Relaxed structures from a DFT study of Al substituting for Ni at the coincidence interface of Pnma NiSi(010) with Ta-terminated WC-type TaN(0001)

They can include metastable forms and reference structures, such as a clean host or a free molecule. Learned potentials proposed many of the starting structures, and made any amorphous part.

A periodic cell (AlN57Ni71Si72Ta76), relaxed in r2SCAN with the first 58 atoms held:
277
Lattice="5.1101 5.5699 0 -15.3303 11.1397 0 -0.7997 1.3897 23.2833" pbc="T T T"
Ni -5.706 10.782 0.133
Si 3.203 4.311 0.188
Ni 1.537 6.147 0.25
Si -11.714 9.911 0.244
Ni -13.407 11.469 0.21
Si -9.02 13.521 0.212
Ni -1.057 0.913 0.331
Si 0.641 2.353 0.281
Si -1.726 4.547 0.31
Si -9.802 7.371 0.289
Si -7.123 8.72 0.261
Ni -8.191 11.133 0.304
Ni -10.764 12.067 0.304
Ni -5.947 6.6 0.428
Ni -0.877 6.773 0.406
Si -4.217 8.342 0.368
Si -1.801 9.191 0.352
Ni -3.2 11.145 0.428
Ni -3.438 6.082 0.469
Si 0.846 8.458 0.471
N -1.903 2.437 19.924
N 2.139 5.364 19.903
N 0.242 7.666 19.917
N -12.416 11.509 19.925
N -9.488 11.824 19.906
N -6.497 12.125 19.926
N -14.309 13.854 19.919
N -11.359 14.149 19.904
N -8.415 14.457 19.9
N -10.294 16.795 19.917
N -3.801 4.75 19.964
N -0.84 5.051 19.951
N -5.695 7.109 19.98
N -2.747 7.384 19.996
N -10.554 9.184 19.959
N -7.588 9.476 19.951
N -4.634 9.766 19.971
N -1.7 10.045 20.001
N -3.565 12.411 19.983
Ta 1.862 7.042 21.324
Ta -7.904 11.197 21.326
Ta -9.766 13.466 21.331
Ta -0.34 1.745 21.382
Ta 0.819 4.392 21.363
Ta -4.139 6.348 21.449
Ta -1.116 6.737 21.421
Ta -5.986 8.781 21.414
Ta -0.087 9.301 21.376
Ta -4.951 11.445 21.409
Ta -12.706 13.131 21.354
Ta -6.839 13.784 21.362
Ta -11.604 15.769 21.408
Ta -8.736 16.132 21.385
Ta -2.147 4.115 21.474
Ta -7.13 6.185 21.466
Ta -8.928 8.512 21.467
Ta -3.072 9.076 21.471
Ta -10.824 10.837 21.452
Ni -10.802 14.224 1.746
Si -9.958 16.374 1.748
Si -7.148 12.472 1.816
Si -12.506 12.716 1.825
Ni -0.78 3.15 1.945
Ni 1.776 3.719 1.894
Si 0.141 5.344 1.931
Si -9.845 10.756 1.92
Ni -8.218 14.828 1.86
Si 2.615 7.22 1.95
Ni -10.765 8.623 1.971
Ni -3.253 3.905 2.141
Si -4.978 5.392 2.107
Si -7.452 6.969 2.123
Ni -5.749 8.619 2.124
Si -2.36 7.167 2.153
Ni -0.656 8.711 2.223
Ni -8.219 9.216 2.198
Si -4.842 10.803 2.185
Ni -3.185 9.316 2.26
Ni -0.764 0.945 3.449
Si 3.484 4.32 3.448
Si 0.925 2.441 3.542
Ni -13.496 11.401 3.501
Ni -10.906 12.104 3.488
Si -9.218 13.604 3.499
Ni 1.792 5.873 3.619
Si -11.787 9.906 3.569
Ni -8.348 11.42 3.633
Si -1.603 4.418 3.699
Ni -0.739 6.58 3.747
Si -9.286 7.998 3.732
Ni -3.315 5.9 3.808
Si 0.948 8.092 3.779
Si -6.685 9.87 3.803
Ni -5.846 12.08 3.76
Ni -5.866 6.557 3.882
Si -4.209 8.076 3.86
Si -1.588 9.955 3.867
Ni -3.305 11.407 3.861
Ni -10.866 14.212 5.146
Si -10.011 16.398 5.133
Ni -0.616 3.086 5.245
Ni 1.93 3.729 5.205
Si 2.819 7.154 5.226
Si -10.018 10.838 5.226
Si -12.532 12.681 5.152
Ni -8.321 14.885 5.21
Si 0.259 5.263 5.32
Ni -10.899 8.644 5.326
Si -7.477 12.709 5.311
Ni -3.177 3.781 5.411
Si -2.32 7.176 5.447
Ni -8.348 9.308 5.373
Si -4.875 5.292 5.513
Si -7.471 7.138 5.515
Ni -0.627 8.677 5.495
Ni -3.214 9.333 5.511
Si -4.933 10.823 5.484
Ni -5.782 8.654 5.56
Ni -0.707 0.967 6.824
Ni -13.512 11.423 6.823
Si 0.97 2.476 6.899
Ni 1.908 5.851 6.884
Ni -8.49 11.444 6.943
Ni -10.988 12.113 6.881
Si -9.324 13.659 6.878
Si -11.793 15.424 6.877
Si -1.505 4.373 6.976
Ni -0.639 6.564 7.029
Si -9.385 8.034 7.043
Si -11.828 9.908 6.961
Ni -3.219 5.876 7.109
Si 1.032 8.067 7.099
Ni -3.332 11.4 7.146
Ni -5.953 12.118 7.092
Ni -5.844 6.57 7.189
Si -4.151 8.095 7.226
Si -6.845 9.918 7.16
Si -1.597 9.939 7.203
Ni -8.351 14.954 8.537
Si -10.034 16.455 8.461
Ni -0.528 3.12 8.601
Ni 1.994 3.664 8.557
Si 0.422 5.243 8.594
Si 2.933 7.041 8.573
Si -10.055 10.915 8.609
Si -12.547 12.614 8.559
Si -7.668 12.747 8.631
Ni -10.849 14.202 8.595
Ni -3.035 3.765 8.661
Si -2.195 7.178 8.659
Ni -8.476 9.231 8.677
Si -4.774 5.344 8.82
Si -7.548 7.138 8.815
Ni -11.043 8.659 8.784
Ni -5.849 8.665 8.794
Ni -0.484 8.725 8.826
Si -4.966 10.914 8.762
Ni -3.196 9.345 8.904
Ni -13.681 11.492 10.2
Ni 2.2 5.59 10.362
Ni -3.012 5.765 10.35
Ni -5.901 6.641 10.418
Al 0.187 6.884 10.445
Ni -11.121 12.147 10.369
Si 0.82 2.656 10.492
Si -1.043 4.546 10.491
Si -9.798 7.681 10.509
Si -12.07 9.954 10.522
Ni -6.503 11.965 10.516
Si -12.085 14.542 10.498
Si -9.503 14.74 10.499
Ni -1.923 2.427 10.621
Si 4.428 6.027 10.574
Si -4.197 7.971 10.576
Si -7.319 9.694 10.609
Si -1.431 10.078 10.64
Ni -3.227 11.539 10.569
Si -8.826 12.181 10.647
Si -3.902 3.692 10.726
Ni -9.729 9.951 10.695
Ni -1.967 7.92 10.764
Ni -5.052 9.976 10.758
Ta -12.73 13.166 12.639
Ta 0.717 4.393 12.656
Ta -4.103 6.396 12.741
Ta 1.783 7.018 12.716
Ta -13.781 10.513 12.698
Ta -9.75 13.477 12.731
Ta -6.707 13.798 12.664
Ta -11.663 15.827 12.72
Ta -0.364 1.754 12.767
Ta -2.278 4.083 12.789
Ta -7.021 6.117 12.792
Ta -1.186 6.648 12.793
Ta -8.814 8.504 12.769
Ta -5.956 8.744 12.768
Ta -3.07 9.146 12.753
Ta -0.152 9.296 12.82
Ta -10.794 10.902 12.77
Ta -7.83 11.157 12.78
Ta -4.9 11.479 12.77
N -1.947 2.409 14.201
N 1.021 2.727 14.162
N -3.854 4.75 14.236
N -0.871 5.027 14.217
N 2.09 5.353 14.164
N -8.634 6.828 14.236
N -5.684 7.101 14.241
N -2.775 7.406 14.204
N 0.192 7.657 14.225
N -10.504 9.182 14.18
N -7.533 9.47 14.233
N -4.638 9.77 14.219
N -12.421 11.506 14.165
N -9.435 11.815 14.214
N -6.475 12.125 14.203
N -11.363 14.149 14.155
N -8.356 14.45 14.166
N -10.271 16.786 14.173
N -1.695 10.047 14.251
Ta -0.328 1.735 15.612
Ta -2.222 4.07 15.646
Ta 0.746 4.369 15.597
Ta -1.15 6.706 15.649
Ta 1.816 7.003 15.617
Ta -8.919 8.493 15.643
Ta -10.808 10.836 15.621
Ta -7.841 11.136 15.636
Ta -4.889 11.425 15.649
Ta -12.7 13.174 15.584
Ta -9.733 13.475 15.605
Ta -6.766 13.775 15.602
Ta -11.625 15.809 15.598
Ta -8.66 16.109 15.598
Ta -7.052 6.138 15.672
Ta -4.099 6.421 15.654
Ta -5.968 8.779 15.657
Ta -3.028 9.063 15.658
Ta -0.072 9.346 15.664
N 2.098 5.347 17.045
N -12.424 11.515 17.044
N -14.305 13.858 17.042
N -11.352 14.152 17.035
N -8.386 14.454 17.042
N -10.272 16.786 17.045
N -1.936 2.42 17.065
N -3.826 4.761 17.097
N -0.864 5.052 17.078
N -5.701 7.111 17.109
N -2.754 7.401 17.102
N 0.208 7.689 17.082
N -10.539 9.178 17.066
N -7.578 9.467 17.086
N -4.623 9.756 17.1
N -1.676 10.041 17.112
N -9.464 11.813 17.057
N -6.499 12.115 17.069
N -3.545 12.402 17.101
Ta -0.325 1.742 18.494
Ta -2.206 4.081 18.535
Ta 0.755 4.375 18.497
Ta -1.137 6.714 18.533
Ta 1.832 7.013 18.492
Ta -8.933 8.496 18.54
Ta -5.976 8.778 18.543
Ta -0.061 9.352 18.536
Ta -10.82 10.833 18.515
Ta -7.858 11.131 18.502
Ta -4.899 11.424 18.535
Ta -12.701 13.175 18.482
Ta -9.746 13.475 18.478
Ta -6.782 13.776 18.503
Ta -11.624 15.813 18.49
Ta -8.666 16.11 18.492
Ta -7.055 6.138 18.562
Ta -4.095 6.422 18.555
Ta -3.02 9.063 18.561

A periodic cell (AlN57Ni71Si72Ta76), relaxed in r2SCAN with the first 58 atoms held:
277
Lattice="5.1101 5.5699 0 -15.3303 11.1397 0 -0.7997 1.3897 23.2833" pbc="T T T"
Ni -5.706 10.782 0.133
Si 3.203 4.311 0.188
Ni 1.537 6.147 0.25
Si -11.714 9.911 0.244
Ni -13.407 11.469 0.21
Si -9.02 13.521 0.212
Ni -1.057 0.913 0.331
Si 0.641 2.353 0.281
Si -1.726 4.547 0.31
Si -9.802 7.371 0.289
Si -7.123 8.72 0.261
Ni -8.191 11.133 0.304
Ni -10.764 12.067 0.304
Ni -5.947 6.6 0.428
Ni -0.877 6.773 0.406
Si -4.217 8.342 0.368
Si -1.801 9.191 0.352
Ni -3.2 11.145 0.428
Ni -3.438 6.082 0.469
Si 0.846 8.458 0.471
N -1.903 2.437 19.924
N 2.139 5.364 19.903
N 0.242 7.666 19.917
N -12.416 11.509 19.925
N -9.488 11.824 19.906
N -6.497 12.125 19.926
N -14.309 13.854 19.919
N -11.359 14.149 19.904
N -8.415 14.457 19.9
N -10.294 16.795 19.917
N -3.801 4.75 19.964
N -0.84 5.051 19.951
N -5.695 7.109 19.98
N -2.747 7.384 19.996
N -10.554 9.184 19.959
N -7.588 9.476 19.951
N -4.634 9.766 19.971
N -1.7 10.045 20.001
N -3.565 12.411 19.983
Ta 1.862 7.042 21.324
Ta -7.904 11.197 21.326
Ta -9.766 13.466 21.331
Ta -0.34 1.745 21.382
Ta 0.819 4.392 21.363
Ta -4.139 6.348 21.449
Ta -1.116 6.737 21.421
Ta -5.986 8.781 21.414
Ta -0.087 9.301 21.376
Ta -4.951 11.445 21.409
Ta -12.706 13.131 21.354
Ta -6.839 13.784 21.362
Ta -11.604 15.769 21.408
Ta -8.736 16.132 21.385
Ta -2.147 4.115 21.474
Ta -7.13 6.185 21.466
Ta -8.928 8.512 21.467
Ta -3.072 9.076 21.471
Ta -10.824 10.837 21.452
Ni -10.79 14.227 1.744
Si -7.111 12.455 1.802
Si -12.496 12.722 1.82
Si -9.949 16.377 1.753
Ni -0.772 3.152 1.947
Ni 1.782 3.724 1.892
Si 0.144 5.349 1.937
Si 2.625 7.221 1.947
Si -9.834 10.752 1.915
Ni -8.208 14.829 1.856
Ni -10.753 8.622 1.969
Ni -3.247 3.899 2.141
Si -4.98 5.381 2.101
Si -7.448 6.959 2.125
Ni -5.743 8.603 2.126
Si -2.348 7.155 2.158
Ni -0.651 8.7 2.226
Ni -8.209 9.208 2.2
Si -4.835 10.789 2.183
Ni -3.181 9.303 2.256
Si 3.505 4.326 3.443
Ni -0.746 0.951 3.458
Si 0.945 2.447 3.543
Ni -13.473 11.406 3.494
Ni -10.884 12.104 3.482
Si -9.195 13.599 3.492
Ni 1.81 5.874 3.613
Si -11.766 9.908 3.563
Ni -8.326 11.415 3.623
Si -1.591 4.412 3.703
Si -9.269 7.981 3.729
Ni -3.313 5.885 3.799
Ni -0.729 6.574 3.767
Si 0.962 8.084 3.78
Si -6.671 9.852 3.806
Ni -5.827 12.061 3.763
Ni -5.861 6.539 3.882
Si -4.203 8.062 3.86
Si -1.589 9.934 3.871
Ni -3.297 11.387 3.863
Si -12.501 12.693 5.138
Ni -10.835 14.219 5.143
Si -9.972 16.394 5.122
Ni -0.588 3.09 5.249
Ni 1.963 3.744 5.2
Si 2.842 7.148 5.234
Si -9.984 10.831 5.215
Ni -8.288 14.884 5.196
Si 0.294 5.263 5.325
Ni -10.871 8.636 5.318
Si -7.449 12.703 5.301
Ni -3.163 3.77 5.411
Si -2.337 7.154 5.445
Ni -8.325 9.289 5.37
Si -4.876 5.263 5.508
Si -7.455 7.107 5.521
Ni -0.625 8.658 5.488
Ni -3.209 9.301 5.534
Si -4.917 10.795 5.485
Ni -5.77 8.623 5.566
Ni -0.63 0.984 6.794
Ni -13.465 11.44 6.808
Si 1.028 2.518 6.92
Ni 1.944 5.868 6.928
Si -11.785 9.918 6.941
Ni -8.455 11.437 6.935
Ni -10.946 12.118 6.868
Si -9.277 13.656 6.864
Si -11.771 15.439 6.878
Si -1.493 4.376 6.975
Ni -0.651 6.571 6.98
Si -9.351 8.007 7.036
Ni -3.232 5.838 7.113
Si 1.046 8.068 7.109
Ni -5.924 12.095 7.084
Ni -5.839 6.506 7.202
Si -4.143 8.03 7.243
Si -6.823 9.893 7.162
Si -1.597 9.871 7.227
Ni -3.314 11.368 7.156
Si -9.983 16.46 8.45
Si 3.055 7.171 8.465
Si -12.496 12.656 8.521
Ni -8.29 14.959 8.505
Ni -0.46 3.207 8.614
Ni 2.025 3.728 8.622
Si 0.365 5.348 8.582
Si -10.009 10.896 8.588
Si -7.623 12.749 8.618
Ni -10.794 14.222 8.563
Ni -3.015 3.761 8.715
Si -2.178 7.006 8.749
Ni -10.987 8.649 8.747
Ni -8.444 9.199 8.68
Si -4.807 5.227 8.826
Si -7.52 7.097 8.834
Ni -5.833 8.625 8.806
Ni -0.499 8.587 8.81
Si -4.951 10.876 8.755
Ni -3.205 9.287 8.906
Ni -13.553 11.512 10.164
Ni -11.058 12.127 10.348
Al 2.149 5.518 10.398
Ni -3.203 5.644 10.438
Ni -5.87 6.54 10.439
Si 0.874 2.664 10.505
Si -1.14 4.634 10.517
Ni 0.05 6.576 10.504
Si -9.759 7.682 10.497
Si -12.01 9.919 10.503
Ni -6.463 11.96 10.505
Si -11.906 14.385 10.522
Si -9.359 14.7 10.469
Ni -1.781 2.362 10.596
Si -4.232 7.95 10.593
Si -7.303 9.695 10.611
Si -1.464 9.999 10.621
Ni -3.215 11.508 10.576
Si -8.768 12.184 10.642
Si -10.672 17.139 10.618
Si 1.105 8.686 10.66
Ni -9.684 9.959 10.687
Ni -2.032 7.862 10.787
Ni -5.047 9.971 10.761
Ta -12.75 13.173 12.646
Ta 0.667 4.396 12.693
Ta 1.751 6.998 12.735
Ta -13.806 10.532 12.687
Ta -9.769 13.488 12.708
Ta -6.723 13.801 12.656
Ta -11.677 15.831 12.72
Ta -0.392 1.759 12.802
Ta -2.327 4.066 12.758
Ta -7.033 6.118 12.79
Ta -4.106 6.425 12.779
Ta -1.209 6.636 12.783
Ta -8.823 8.511 12.774
Ta -5.965 8.75 12.772
Ta -3.074 9.159 12.758
Ta -0.133 9.343 12.786
Ta -10.808 10.899 12.762
Ta -7.835 11.158 12.784
Ta -4.908 11.483 12.769
N -1.97 2.405 14.206
N 0.996 2.724 14.18
N -3.866 4.764 14.241
N -0.904 5.03 14.21
N 2.069 5.347 14.179
N -8.643 6.834 14.237
N -5.694 7.109 14.249
N -2.778 7.416 14.218
N 0.172 7.672 14.204
N -10.516 9.188 14.175
N -7.542 9.474 14.238
N -4.647 9.776 14.223
N -1.703 10.053 14.249
N -12.434 11.51 14.159
N -9.447 11.82 14.204
N -6.481 12.128 14.204
N -11.381 14.153 14.154
N -8.373 14.456 14.151
N -10.291 16.787 14.186
Ta -0.342 1.734 15.626
Ta -2.236 4.073 15.641
Ta 0.73 4.37 15.606
Ta -1.16 6.713 15.646
Ta 1.801 7.006 15.621
Ta -8.928 8.497 15.644
Ta -10.817 10.84 15.616
Ta -7.85 11.141 15.635
Ta -4.897 11.43 15.649
Ta -12.712 13.174 15.589
Ta -9.743 13.478 15.598
Ta -6.776 13.78 15.598
Ta -11.639 15.808 15.604
Ta -8.671 16.11 15.595
Ta -7.06 6.144 15.672
Ta -4.109 6.428 15.664
Ta -5.977 8.785 15.66
Ta -3.034 9.07 15.66
Ta -0.082 9.352 15.656
N 2.088 5.348 17.049
N -12.431 11.516 17.043
N -14.314 13.858 17.048
N -11.358 14.152 17.035
N -8.393 14.455 17.038
N -10.28 16.785 17.049
N -1.946 2.423 17.066
N -3.833 4.762 17.097
N -0.874 5.054 17.076
N -5.708 7.116 17.111
N -2.759 7.405 17.105
N 0.198 7.695 17.08
N -10.547 9.181 17.064
N -7.585 9.472 17.087
N -4.628 9.761 17.101
N -1.681 10.045 17.112
N -9.472 11.816 17.054
N -6.506 12.12 17.067
N -3.551 12.406 17.102
Ta -0.329 1.743 18.498
Ta -2.211 4.082 18.535
Ta 0.75 4.376 18.5
Ta -1.141 6.715 18.533
Ta 1.827 7.014 18.493
Ta -8.936 8.498 18.54
Ta -5.98 8.78 18.544
Ta -0.064 9.354 18.535
Ta -10.824 10.834 18.513
Ta -7.862 11.134 18.501
Ta -4.902 11.426 18.535
Ta -12.705 13.175 18.483
Ta -9.749 13.476 18.477
Ta -6.786 13.777 18.501
Ta -11.628 15.813 18.492
Ta -8.669 16.11 18.492
Ta -7.058 6.14 18.563
Ta -4.098 6.424 18.557
Ta -3.023 9.065 18.562

A periodic cell (AlN57Ni71Si72Ta76), relaxed in r2SCAN with the first 58 atoms held:
277
Lattice="5.1101 5.5699 0 -15.3303 11.1397 0 -0.7997 1.3897 23.2833" pbc="T T T"
Ni -5.706 10.782 0.133
Si 3.203 4.311 0.188
Ni 1.537 6.147 0.25
Si -11.714 9.911 0.244
Ni -13.407 11.469 0.21
Si -9.02 13.521 0.212
Ni -1.057 0.913 0.331
Si 0.641 2.353 0.281
Si -1.726 4.547 0.31
Si -9.802 7.371 0.289
Si -7.123 8.72 0.261
Ni -8.191 11.133 0.304
Ni -10.764 12.067 0.304
Ni -5.947 6.6 0.428
Ni -0.877 6.773 0.406
Si -4.217 8.342 0.368
Si -1.801 9.191 0.352
Ni -3.2 11.145 0.428
Ni -3.438 6.082 0.469
Si 0.846 8.458 0.471
N -1.903 2.437 19.924
N 2.139 5.364 19.903
N 0.242 7.666 19.917
N -12.416 11.509 19.925
N -9.488 11.824 19.906
N -6.497 12.125 19.926
N -14.309 13.854 19.919
N -11.359 14.149 19.904
N -8.415 14.457 19.9
N -10.294 16.795 19.917
N -3.801 4.75 19.964
N -0.84 5.051 19.951
N -5.695 7.109 19.98
N -2.747 7.384 19.996
N -10.554 9.184 19.959
N -7.588 9.476 19.951
N -4.634 9.766 19.971
N -1.7 10.045 20.001
N -3.565 12.411 19.983
Ta 1.862 7.042 21.324
Ta -7.904 11.197 21.326
Ta -9.766 13.466 21.331
Ta -0.34 1.745 21.382
Ta 0.819 4.392 21.363
Ta -4.139 6.348 21.449
Ta -1.116 6.737 21.421
Ta -5.986 8.781 21.414
Ta -0.087 9.301 21.376
Ta -4.951 11.445 21.409
Ta -12.706 13.131 21.354
Ta -6.839 13.784 21.362
Ta -11.604 15.769 21.408
Ta -8.736 16.132 21.385
Ta -2.147 4.115 21.474
Ta -7.13 6.185 21.466
Ta -8.928 8.512 21.467
Ta -3.072 9.076 21.471
Ta -10.824 10.837 21.452
Ni -10.801 14.221 1.744
Si -9.956 16.37 1.748
Si -7.142 12.463 1.814
Si -12.506 12.711 1.827
Ni -0.78 3.145 1.943
Ni 1.776 3.714 1.895
Si 0.14 5.341 1.932
Si -9.846 10.751 1.917
Ni -8.217 14.823 1.861
Si 2.617 7.215 1.95
Ni -10.768 8.619 1.97
Ni -3.252 3.896 2.141
Si -4.983 5.379 2.101
Si -7.457 6.958 2.123
Ni -5.755 8.603 2.126
Si -2.355 7.153 2.158
Ni -0.657 8.698 2.224
Ni -8.227 9.203 2.194
Si -4.849 10.787 2.184
Ni -3.191 9.3 2.257
Si 3.487 4.312 3.448
Ni -0.762 0.937 3.45
Si 0.925 2.435 3.544
Ni -13.494 11.394 3.503
Ni -10.904 12.096 3.489
Si -9.216 13.597 3.498
Ni 1.794 5.862 3.614
Si -11.787 9.898 3.571
Ni -8.351 11.41 3.63
Si -1.6 4.401 3.701
Si -9.29 7.983 3.73
Ni -3.319 5.877 3.802
Ni -0.738 6.565 3.757
Si 0.952 8.079 3.779
Si -6.695 9.854 3.8
Ni -5.85 12.063 3.763
Ni -5.876 6.534 3.882
Si -4.216 8.051 3.853
Si -1.601 9.932 3.865
Ni -3.315 11.386 3.855
Ni -10.862 14.202 5.145
Si -10.005 16.388 5.133
Ni 1.935 3.718 5.206
Si 2.825 7.133 5.226
Si -10.017 10.824 5.226
Si -12.527 12.672 5.153
Ni -8.318 14.874 5.212
Ni -0.615 3.073 5.255
Si 0.264 5.24 5.321
Ni -10.899 8.63 5.327
Si -7.478 12.696 5.31
Ni -3.17 3.764 5.416
Si -2.336 7.14 5.445
Ni -8.351 9.29 5.375
Si -4.882 5.253 5.497
Si -7.493 7.119 5.507
Ni -0.635 8.646 5.482
Ni -3.231 9.299 5.513
Si -4.941 10.795 5.479
Ni -5.795 8.627 5.551
Ni -0.695 0.96 6.823
Ni -13.503 11.418 6.824
Si 0.972 2.478 6.907
Ni 1.915 5.838 6.899
Ni -8.489 11.422 6.941
Ni -10.982 12.097 6.885
Si -9.321 13.644 6.877
Si -11.787 15.414 6.876
Si -1.509 4.351 7.015
Ni -0.631 6.536 7
Si -9.387 8.012 7.047
Si -11.821 9.893 6.965
Ni -3.243 5.825 7.116
Si 1.063 8.035 7.084
Ni -5.955 12.092 7.083
Ni -5.873 6.529 7.155
Si -4.189 8.052 7.225
Si -6.852 9.883 7.167
Si -1.643 9.875 7.187
Ni -3.342 11.378 7.15
Si -10.024 16.429 8.446
Ni -8.339 14.934 8.53
Ni -0.511 3.136 8.631
Ni 1.996 3.683 8.55
Si 0.435 5.311 8.64
Si 2.959 7.028 8.572
Si -2.193 7.166 8.582
Si -10.045 10.891 8.612
Si -12.544 12.621 8.552
Si -7.667 12.73 8.622
Ni -10.841 14.189 8.596
Ni -3.092 3.755 8.745
Si -4.907 5.199 8.718
Ni -8.473 9.186 8.698
Si -4.981 10.893 8.748
Si -7.524 7.091 8.839
Ni -11.035 8.631 8.788
Ni -5.856 8.633 8.827
Ni -0.493 8.585 8.751
Ni -3.229 9.306 8.902
Ni -13.664 11.457 10.167
Ni 2.235 5.591 10.387
Ni -5.806 6.487 10.429
Ni -11.118 12.133 10.365
Si 0.919 2.556 10.473
Al -3.102 5.57 10.489
Ni -0.025 6.49 10.512
Si -9.759 7.659 10.503
Si -12.059 9.93 10.521
Ni -6.514 12.003 10.513
Si -12.071 14.57 10.493
Si -9.497 14.736 10.495
Ni -1.882 2.384 10.615
Si -0.808 4.369 10.621
Si 4.464 6.001 10.579
Si -4.308 8.036 10.632
Si 0.991 8.504 10.637
Si -7.336 9.719 10.614
Si -1.459 9.968 10.611
Ni -3.197 11.494 10.577
Si -8.835 12.175 10.646
Ni -2.103 7.797 10.72
Ni -9.729 9.939 10.702
Ni -5.09 10.037 10.765
Ta -12.721 13.164 12.635
Ta -2.323 4.072 12.747
Ta 0.757 4.386 12.68
Ta 1.785 6.975 12.708
Ta -13.783 10.519 12.695
Ta -9.745 13.477 12.733
Ta -6.707 13.806 12.668
Ta -11.643 15.828 12.728
Ta -0.363 1.764 12.772
Ta -7.025 6.126 12.788
Ta -4.113 6.451 12.807
Ta -1.186 6.646 12.776
Ta -8.82 8.516 12.778
Ta -5.968 8.763 12.777
Ta -3.052 9.163 12.752
Ta -0.124 9.351 12.785
Ta -10.794 10.906 12.77
Ta -7.828 11.168 12.785
Ta -4.899 11.494 12.778
N -1.95 2.408 14.188
N 1.023 2.723 14.179
N -3.855 4.767 14.238
N -0.884 5.032 14.197
N 2.101 5.353 14.178
N -8.632 6.838 14.24
N -2.758 7.424 14.225
N 0.185 7.672 14.196
N -10.504 9.189 14.185
N -7.535 9.48 14.24
N -4.636 9.782 14.222
N -1.69 10.059 14.248
N -12.42 11.51 14.165
N -9.434 11.819 14.217
N -6.474 12.133 14.208
N -11.36 14.15 14.159
N -8.355 14.456 14.167
N -10.268 16.792 14.177
N -5.692 7.118 14.254
Ta -0.327 1.738 15.614
Ta -2.221 4.075 15.633
Ta 0.745 4.372 15.6
Ta -1.147 6.713 15.641
Ta 1.816 7.011 15.61
Ta -8.919 8.5 15.648
Ta -10.807 10.84 15.623
Ta -7.841 11.143 15.64
Ta -12.699 13.176 15.588
Ta -9.732 13.479 15.607
Ta -6.766 13.781 15.606
Ta -11.624 15.811 15.602
Ta -8.659 16.113 15.599
Ta -7.051 6.147 15.674
Ta -4.097 6.43 15.667
Ta -5.967 8.789 15.663
Ta -3.024 9.074 15.661
Ta -0.071 9.354 15.653
Ta -4.888 11.432 15.653
N 2.097 5.351 17.044
N -12.424 11.518 17.046
N -14.306 13.861 17.044
N -11.351 14.154 17.038
N -8.386 14.457 17.044
N -10.272 16.789 17.047
N -1.937 2.425 17.059
N -3.824 4.763 17.095
N -0.866 5.056 17.072
N -5.701 7.117 17.112
N -2.751 7.407 17.105
N 0.208 7.695 17.075
N -10.539 9.182 17.069
N -7.578 9.472 17.09
N -4.62 9.762 17.102
N -1.673 10.046 17.111
N -9.464 11.816 17.06
N -6.499 12.12 17.072
N -3.544 12.407 17.104
Ta -0.325 1.744 18.494
Ta -2.206 4.083 18.532
Ta 0.754 4.378 18.497
Ta -1.136 6.716 18.531
Ta 1.832 7.016 18.489
Ta -8.933 8.498 18.542
Ta -5.976 8.781 18.545
Ta -0.059 9.354 18.533
Ta -10.821 10.835 18.516
Ta -7.858 11.134 18.503
Ta -4.899 11.427 18.537
Ta -12.702 13.177 18.483
Ta -9.746 13.477 18.479
Ta -6.782 13.778 18.504
Ta -11.624 15.815 18.491
Ta -8.666 16.112 18.493
Ta -7.054 6.14 18.564
Ta -4.093 6.424 18.557
Ta -3.018 9.066 18.563
